Computed values

hexagonal Ti4C2TeSe [P-6m2, hexagonal] was studied in rVV10 (remark: doubtful: it includes the strain energy of another functional's geometry), where its ΔE_f equals -0.86 eV per atom.

orthorhombic Au2ZnGeSe4 [Pmn2_1, orthorhombic] was studied in evGW0@r2SCAN, where its calculated direct band gap equals 1.352 eV.

Within vdW-DF-cx, monoclinic ZrMo2O8 (zirconium molybdate) [C2/m, monoclinic] (-0.8% uniaxial strain along [001]) is found to have an electron band mass of 0.95 m_e.

rhombohedral Nb2Co3Zn2 [R-3m, rhombohedral] (no spin) was studied in DFT (PBEsol), where its density of states within about 0.4 eV of the Fermi energy equals 0.653 states/eV per atom and its energy relative to the ferromagnetically initialized state equals 12.01 meV per Co atom.

Within r2SCAN+rVV10, orthorhombic Ni4InSn2Sb [Pmm2, orthorhombic] is found to have a density of states within about 0.2 eV of the Fermi energy of 0.498 states/eV per atom.

rhombohedral Nb2V3Mo [R-3m, rhombohedral] (-2% biaxial strain in the (0001) plane) was studied in HSE06 hybrid DFT, where its volume per atom equals 15.1 Å3/atom.

Within r2SCAN0, triclinic C10H14O4Pt [P-1, triclinic] is found to have a calculated direct band gap of 4.589 eV.

Within RPA@PBEsol, CrPd2Rh [P4/mmm] (remark: doubtful: it includes the strain energy of another functional's geometry) is found to have a ΔE_f of -0.06 eV per atom.

Within EAM (force field), monoclinic Co6PtNi [C2/m, monoclinic] is found to have a lowest optical phonon frequency at Γ (imaginary shown as negative) of 95.32 cm^-1.

SmCoGe [P4/nmm] was studied in PET-OMat-S (machine-learned potential), where its ΔE_f equals -0.63 eV per atom.

tetragonal Ba6SiGeO2 [I-42m, tetragonal] (+1.5% uniaxial strain along [110]) was studied in PET-OMat-S (machine-learned potential), where its strain energy E_s equals 1.089 meV per atom and its applied uniaxial stress (σ > 0 for tension) equals 0.719 GPa.

monoclinic PtCo2Cu2Al5 [C2/m, monoclinic] was studied in DFT (PBEsol), where its volume per atom equals 13.4 Å3/atom.

orthorhombic Sr2IrPtGa4 [Amm2, orthorhombic] (+0.75% biaxial strain in the (001) plane) was studied in PET-MAD-S 1.6 (machine-learned potential), where its volume per atom equals 21.9 Å3/atom.

tetragonal Ce2Se2BrCl [P-4m2, tetragonal] (+1% uniaxial strain along [001]) was studied in OFR2 (remark: doubtful: the average over energy may be far from the value at the Fermi level itself, and can even change the other way), where its density of states within about 0.2 eV of the Fermi energy equals 1.750 states/eV per atom.

In2AsP [Cm] was studied in PET-OMat-S (machine-learned potential), where its volume per atom equals 28.0 Å3/atom.

Within r2SCAN+D3(BJ), orthorhombic C14H8Se2 [Pbca, orthorhombic] (at 4 GPa) is found to have a hole effective mass m_h* harmonically averaged over directions of 0.975 m_e.

monoclinic AuAg4CuSn4 [Pm, monoclinic] (+1% biaxial strain in the (100) plane, other dimensions held) was studied in DFT (PBEsol), where its density of states within about 0.2 eV of the Fermi energy equals 0.323 states/eV per atom, its strain energy E_s equals 2.042 meV per atom and its average of the two in-plane principal stresses (tension taken as positive) equals 1.660 GPa.

Within HSE06 hybrid DFT, cubic Sr2ScNbO6 [Fm-3m, cubic] is found to have a unit-cell parameter a of 8.084 Å, a crystal density of 5.143 g/cc and an average nearest-neighbor distance of 2.156 Å.

Y2ZnIn [Amm2] was studied in AM05 (remark: doubtful: it includes the strain energy of another functional's geometry), where its ΔE_f equals -0.39 eV per atom.

rhombohedral CdAl4Sb4O [R3m, rhombohedral] was studied in r2SCAN meta-GGA (remark: doubtful: the gap is so narrow that the bands may be inverted), where its electron band mass equals 0.09 m_e.

Within MACE-MPA-0 (machine-learned potential), tetragonal SrCuMnGe2 [I-4m2, tetragonal] is found to have an incompressibility of 60 GPa.

Within DFT (PBEsol), cubic LaCuO3 is found to have a density of states within about 0.2 eV of the Fermi energy of 0.225 states/eV per atom.

Within r2SCAN-L, B2 TiPd [Pm-3m] (at 5 GPa) is found to have a density of states within about 0.2 eV of the Fermi energy of 1.571 states/eV per atom and a mean magnitude of the group velocity on the Fermi surface of 3.499 10⁵ m/s.

tetragonal Sc3Au2Ga [P4/mmm, tetragonal] was studied in r2SCAN meta-GGA, where its volume per atom equals 19.2 Å3/atom.